First-principles data

Compound, Case, Method, Remark, ¹¹⁵In C_Q [MHz], Quadrupolar asymmetry parameter ηQ
amorphous InGaZnO₄ (a-InGaZnO₄), "In atom (bonded to 5 O; to 6 O without the defect; 2.61 Å from the defect) at an O vacancy holding one H (charge +1; as H on metal; the missing O was bonded to 3 In and 1 Ga; nearest metals Ga at 1.9 Å, In at 2.2 Å, In at 2.4 Å, In at 2.6 Å and Ga at 3.6 Å)", r2SCAN meta-GGA, "such values missed their lab check, which had only other elements; a learned potential made the glass; the sign means little, as η is near 1", 169, 0.97